When As at an interstitial site (Asᵢ) in C (carbon) [No. 227] is calculated with r²SCAN, the distance between As and its nearest neighbor C in the +1 charge state is 1.70 Å. We ran HSE06 on As on Si's site in 3C-SiC [F-43m] and found that its distance between As and its nearest neighbor C in the +1 charge state is 1.92 Å and its off-center displacement of As (charge state +1) is 0.00 Å.